{"compound": "tetragonal SrRuO3", "space_group": "I4/mcm, no. 140", "observed": "SrRuO3 (perovskite, Pnma): ordered moment = 1.4 μB (for Ru, neutron diffraction)", "method": "vdW-DF-C09", "density of states within about 0.2 eV of the Fermi level [states/eV per atom]": 0.648, "spin polarisation near the Fermi level [%]": -13.41, "largest spin moment on one atom [μB]": 0.864}
{"compound": "ThOs2B2", "space_group": "Fddd, no. 70", "system": "ε_biax = +0.5% in the (010) plane", "method": "SevenNet-l3i5 (machine-learned potential)", "energy relative to the unstrained cell [meV/atom]": 0.739, "mean in-plane stress, positive in tension [GPa]": 1.524}
{"compound": "Ga2CO", "space_group": "P3m1, no. 156", "method": "PBE", "volume [Å³ per atom]": 12.8}
{"compound": "KSr2AsI2", "space_group": "P-6m2, no. 187", "system": "constrained to the RbSr2AsI2 lattice", "method": "GW (G0W0 from LDA)", "calculated band gap [eV]": 1.44}